Computed values

Task: estimate the DFT (PBEsol) result for tetragonal V$_{5}$Mo$_{2}$ [I4/mmm].
Answer: density of states within about 0.2 eV of the Fermi level 1.182 states/eV per atom

Task: estimate the WC result for tetragonal Sr$_{2}$ZnSe$_{2}$F$_{2}$ [P-4m2].
Answer: lowest optical phonon at the zone centre (negative if imaginary) 78.93 cm⁻¹

Q: What does DFT (PBEsol) give for Cd3Hg2STe4 [R3m]?
A: The elastic constant C44 is 12.08 GPa, the Poisson's ratio (Hill average) is 0.356, the longitudinal speed of sound in a polycrystal is 3.075 km/s, the transverse speed of sound in a polycrystal is 1.454 km/s and the elastic Debye temperature is 152.9 K.

Task: estimate the HSE12 result for orthorhombic MnFeSi$_{8}$ [Cmmm] (remark: doubtful).
Answer: energy of mixing from FeSi4 and MnSi4 in the I4/mmm structure -0.182 meV/atom